According to AM05, CuSn$_4$ (110) (Ccce, No. 68) (5.7 Å thick layer) (remark: doubtful) has a DOS within ~0.2 eV of E$_F$ of 0.409 states/eV per atom.

At the DFT-LDA level, HfTi$_2$Fe (110) (P4/mmm, No. 123) (4.2 Å thick layer) (remark: doubtful) shows a DOS within ~0.2 eV of E$_F$ of 1.316 states/eV per atom.

According to GGA-PBE, the (110) surface of Al2CoCu (P4/mmm) (4.0 Å film) has a DOS within ~0.2 eV of E$_F$ of 0.840 states/eV per atom.

At the GGA-PBEsol level, the (0001) surface of hcp Pd (P63/mmc) (9.1 Å film) shows a DOS within ~0.2 eV of E$_F$ of 2.244 states/eV per atom.

At the GGA-PBE level, hcp Cd (0001) (P6$_3$/mmc, No. 194) (16.9 Å thick layer) shows a DOS within ~0.2 eV of E$_F$ of 0.240 states/eV per atom.

At the DFT-LDA level, ZrLi (100) (P4/nmm, No. 129) (6.0 Å thick layer) shows a DOS within ~0.2 eV of E$_F$ of 1.173 states/eV per atom.

According to GGA-PBE, the (11-20) surface of GeSiCSn (P3m1) (5.6 Å film) has a DOS within ~0.2 eV of E$_F$ of 0.385 states/eV per atom.

At the DFT-LDA level, Ru$_2$Pt (001) (Immm, No. 71) (4.1 Å thick layer) shows a DOS within ~0.2 eV of E$_F$ of 1.800 states/eV per atom.

At the GGA-PBEsol level, TiNb$_4$AlC$_2$ (11-20) (P-6m2, No. 187) (7.7 Å thick layer) shows a DOS within ~0.2 eV of E$_F$ of 0.771 states/eV per atom.

According to optB86b-vdW, TaMo$_2$ (100) (Fmmm, No. 69) (9.5 Å thick layer) has a DOS within ~0.2 eV of E$_F$ of 1.031 states/eV per atom.

According to DFT-LDA, a (001) surface slab of In (around 9 angstroms thick, outermost indium swapped out for gold) (remark: doubtful) has a DOS within ~0.2 eV of E$_F$ of 0.328 states/eV per atom.

At the GGA-PBEsol level, rock-salt ScS (110) (Fm-3m, No. 225) (9.1 Å thick layer) shows a DOS within ~0.2 eV of E$_F$ of 0.693 states/eV per atom.

According to GGA-PBEsol, the (001) surface of MnP-type ZrTe (Pnma) (14.1 Å film) has a DOS within ~0.2 eV of E$_F$ of 0.818 states/eV per atom.

At the RPBE level, MnP-type NiGe (001) (11.5 Å thick layer) shows a DOS within ~0.2 eV of E$_F$ of 0.464 states/eV per atom.

According to GGA-PBEsol, TaNbAsP (010) (Imm2, No. 44) (10.2 Å thick layer) has a DOS within ~0.2 eV of E$_F$ of 0.561 states/eV per atom.

According to WC, the (11-20) surface of 3R-CaSi2 (R-3m) (3.8 Å film) has a DOS within ~0.2 eV of E$_F$ of 0.373 states/eV per atom.

At the GGA-PBEsol level, TiPdGe (10-10) (P-62m, No. 189) (7.6 Å thick layer) shows a DOS within ~0.2 eV of E$_F$ of 0.797 states/eV per atom.

At the GGA-PBE level, the (11-20) surface of WMoN2 (P3m1) (5.8 Å film) (remark: doubtful) shows a DOS within ~0.2 eV of E$_F$ of 0.249 states/eV per atom.

According to r2SCAN meta-GGA, fcc Li has a DOS within ~0.2 eV of E$_F$ of 0.457 states/eV per atom and a ⟨v$_F$⟩ of 8.794 10⁵ m/s.

At the r2SCAN meta-GGA level, B2 SrCd (110) (14.0 Å thick layer) shows a DOS within ~0.2 eV of E$_F$ of 0.696 states/eV per atom.

At the GGA-PBEsol level, Co$_2$AsI (11-20) (P-6m2, No. 187) (9.0 Å thick layer) shows a DOS within ~0.2 eV of E$_F$ of 1.037 states/eV per atom.

At the r2SCAN meta-GGA level, the (010) surface of MoP2 (Cmc21) (16.8 Å film) shows a DOS within ~0.2 eV of E$_F$ of 0.211 states/eV per atom.

According to PBE+D3(BJ), a (010) film of Ba2GeSi (about 8 Å thick (on the ordered crystal's own axes), with As for the outermost Si) has a DOS within ~0.2 eV of E$_F$ of 0.817 states/eV per atom.

According to r2SCAN meta-GGA, fcc Cu (111) (8.4 Å thick layer) has a DOS within ~0.2 eV of E$_F$ of 0.328 states/eV per atom.